When substitutional La on the Ba site (12-fold site) in Ba₈Sr₆Ir (R3̄, rhombohedral) (1 in 16) is calculated with r²SCAN, the substitution energy E_sub is 0.85 eV. When the (101̄0) face of Mo₂C (molybdenum hemicarbide) (P3̄1m, trigonal) (4.5 Å film) is calculated with GGA-PBEsol, the density of states N(E) averaged over approximately E_F ± 0.2 eV is 1.047 states/eV per atom. We ran GGA-PBEsol on Cr₃Co (Pm3̄n, cubic) and found that its volume per atom is 11.0 Å3/atom. We ran DFT-LDA on the (010) ZnVO₃ surface (Cmcm, orthorhombic) (20.3 Å film) and found that its largest atomic spin magnetic moment is 1.121 Bohr magnetons. We ran PBEsol+DMFT on substitutional Ir on the Co site in L21 TaCo₂Al (1 in 16) and found that its maximum PM-phase persistent d-shell moment is 0.630 Bohr magnetons and its max. d-shell μ_inst is 1.478 Bohr magnetons. When the (112̄0) Pd₃AuSn₆ surface (R3̄m, rhombohedral) (8.8 Å film) is calculated with GGA-PBEsol, the calculated electronic band gap is 0.00 eV. When V6Cu3Ag (Amm2) is calculated with GGA-PBEsol (remark: doubtful: it relaxed to a cell whose proportions differ from the given one's by over 8%), the volume per atom is 12.9 Å3/atom. When substitutional Ta on the Sc site (next to 4 In and 8 Sc) in ordered Sc₃In₀.₅Ga₀.₅ (P4/mmm, tetragonal) (1 in 24) is calculated with OFR2, the density of states N(E) averaged over approximately E_F ± 0.4 eV is 1.331 states/eV per atom. When substitutional Bi on the Se site (site 2 of 2) in ordered SnS₁.₅Se₀.₅ (P3m1, trigonal) (25% Bi) is calculated with PBE0, the calculated E_LUMO − E_HOMO is 0.000 eV. When the (101̄0) Mn₅Si surface (P6̄2m, hexagonal) (3.7 Å film) is calculated with PET-OMat-S (machine-learned potential), the surface energy γ is 2.68 J/m2. We ran HSE on CsBeCl₃ (C2/m, monoclinic) and found that its calculated largest eigenvalue gap in the neighborhood of the Fermi level is 6.997 eV and its calculated E_LUMO − E_HOMO is 6.997 eV. We ran GGA-PBEsol on substitutional Cd on the Cu site in CaNi₃CuB (P6/mmm, hexagonal) (1 in 6) and found that its density of states N(E) averaged over approximately E_F ± 0.4 eV is 0.382 states/eV per atom. When Hf₃RhS₆ (R3̄, rhombohedral) is calculated with GGA-PBEsol, the compression modulus is 82 GPa. We ran OFR2 on substitutional S on the B site (site 2 of 2) in rhombohedral molybdenum diboride (1 in 16) and found that its density of states N(E) averaged over approximately E_F ± 0.4 eV is 0.292 states/eV per atom. When Ti2ZrMoC4 (R3m) is calculated with BEEF-vdW (remark: doubtful: it includes the strain energy of another functional's geometry), the formation energy per atom is -0.65 eV/atom. When Ba2SrSn2Sb4 (C2/m) is calculated with SG4 (remark: doubtful: it includes the strain energy of another functional's geometry), the formation energy per atom is -0.67 eV/atom. When the (110) V₅Mo₃ surface (P4/mmm, tetragonal) (10.7 Å film) is calculated with r²SCAN+rVV10, the density of states N(E) averaged over approximately E_F ± 0.2 eV is 0.913 states/eV per atom. When substitutional Al on the Zn site (next to 12 Zn) in TaZn₇ (Fm3̄m, cubic) (1 in 28) is calculated with SG4 (remark: doubtful), the density of states N(E) averaged over approximately E_F ± 0.4 eV is 0.326 states/eV per atom. We ran r²SCAN on the (010) Ba₄SbI₅ surface (C2/m, monoclinic) (10.1 Å film) and found that its E_vac − E_CBM is 2.26 eV. We ran rev-vdW-DF2 on substitutional Ca on the Mg site in ordered Mg₀.₅Zn₀.₅La₂ (P4/mmm, tetragonal) (1 in 4) (remark: doubtful: it relaxed to a cell whose proportions differ from the given one's by over 8%) and found that its substitution energy E_sub is 0.46 eV. We ran sX-LDA on ZnCuAl₄O₈ (F4̄3m, cubic) and found that its net magnetic moment μ is 0.07 μB/atom. When the (100) surface of Ga5P4Sb (I-4) (17.6 Å film) is calculated with r²SCAN, the surface energy γ is 1.14 J/m2. We ran HSE on a (100) film of BaCaZn (about 14 Å thick (on the ordered crystal's own axes), with Cd for the outermost Ca) and found that its density of states N(E) averaged over approximately E_F ± 0.2 eV is 0.836 states/eV per atom. When Pt substituting for Ni in CoPd2Ni (Cmmm) (1 in 8) is calculated with GGA-PBEsol, the lattice parameter a is 5.317 angstrom, the unit-cell parameter b is 7.278 angstrom, the c-axis length is 2.652 angstrom, the ⟨d_NN⟩ (dopant site, 12-fold coordination) is 2.664 angstrom and the relative change in mean atomic volume is 1.274 %.